Simulation summary

According to HSE06@PBE, HfZrGe2O8 (space group I-4, tetragonal) (+0.5% [110] uniaxial strain) has a theoretical E_g of 5.86 eV.
According to PBE, Ag2ClBr (space group P4/mmm, tetragonal) has an atomic volume of 21.7 Å^3/atom.